Computed values

Q: What does r2SCAN give for Pb2GeSi3C3Sn3 (Cm) (remark: doubtful: the cell and its end members may not have kept one structure)?
A: The enthalpy of mixing ΔH_mix from the Cm end members GeSiCSn and PbSiCSn is 48.49 meV/atom.